First-principles data

1. wurtzite-type ZnO containing Ti at 4.17% of cation sites and charge-balancing cation vacancies at 4.17% of cation sites, cell and ions relaxed to zero stress, one Zn₄₄Ti₂O₄₈ SQS cell, single ferroelectric domain: GGA-PBEsol (remark: not checked against measurements) e33 piezoelectric coefficient 1.25 C/m², e31 piezoelectric coefficient -0.61 C/m², e15 piezoelectric coefficient -0.44 C/m², e31,f -1.24 C/m²
2. wurtzite ZnO, (0001) film at -2% biaxial strain, single domain: r²SCAN (remark: not checked against measurements) e33 piezoelectric coefficient 1.04 C/m², e31 piezoelectric coefficient -0.79 C/m², e15 piezoelectric coefficient -0.59 C/m², e31,f -1.28 C/m²
3. wurtzite-structure GaN containing 8.33 at.% magnesium and 8.33 at.% hafnium relative to total cations, cell and ions relaxed to zero stress, one Ga₄₀Mg₄Hf₄N₄₈ SQS cell, single ferroelectric domain: LDA (remark: not checked against measurements) e33 piezoelectric coefficient 1.30 C/m², e31 piezoelectric coefficient -0.53 C/m², e15 piezoelectric coefficient -0.31 C/m², e31,f -0.97 C/m²
4. wurtzite Al₀.₇₅Sc₀.₂₅N with 8.33% B on the cation sublattice, (0001) film, equibiaxial strain -3%, one SQS realization (Al₃₂Sc₁₂B₄N₄₈), single polarization domain: LDA (remark: not checked against measurements) e33 piezoelectric coefficient 1.75 C/m², e31 piezoelectric coefficient -0.62 C/m², e15 piezoelectric coefficient -0.53 C/m², e31,f -1.37 C/m²